{"compound": "ordered Sn0.625Ge0.375O", "space_group": "Cm", "method": "rVV10", "electron effective mass [electron masses]": 0.43}
{"compound": "FePdCo2", "space_group": "I4/mmm", "method": "WC", "density of states within about 0.2 eV of the Fermi level [states/eV per atom]": 1.006, "mean Fermi velocity [10⁵ m/s]": 3.134, "spin polarisation near the Fermi level [%]": -70.59, "largest spin moment on one atom [μB]": 2.793}